First-principles data

When O substituting for N (site 1 of 2) in Ba2CN2BrI in Cm (1 in every 8 substituted) is calculated with DFT-r2SCAN (remark: doubtful: the moment doesn't fit the electron count, so bands are partly filled on this k-mesh), the M_tot per cell is 0.776 μ_B and the maximum local spin moment is 0.026 μ_B.
We ran PBEsol+SOC on Br substituting for S in CrSc3S6 in R-3 (16.7% Br-doped) and found that its M_tot per cell is 3.999 μ_B, its maximum local spin moment is 3.442 μ_B and its largest magnitude of the atomic orbital moment μL is 0.021 μ_B.